* IrIn2BiO8 (Cmmm), -0.8% biaxial strain in the (001) plane: r²SCAN longest In–neighbour distance in the first coordination sphere 2.170 Å, ε_⊥ (normal to the (001) plane) 0.537 %